Simulation summary

According to HSE06, rhombohedral TaMo6 (space group R-3m, No. 166) (+2% biaxial strain in the (0001) plane) has a V/N of 16.1 A^3/atom.
At the LDA level, tetragonal Rb2AuH5 (space group I4mm, No. 107) shows a mean clamped-ion dielectric constant of 3.386 and a polarization-averaged long-wavelength refractive index of 1.840.
At the rVV10 level, HfTi4S4Se6 (space group P3m1) (-3.6% uniaxial strain along [1-100], other dimensions held) (remark: without LO-TO splitting) shows a top zone-centre optical mode of 355 cm^-1.
According to PBEsol, AgAlCl3Br (space group P1) (on the lattice of AgGaCl3Br) has a lowest ω_opt(Γ) (< 0 if imaginary) of 26.52 cm^-1, a mean clamped-ion dielectric constant of 2.930 and a polarization-averaged long-wavelength refractive index of 1.712.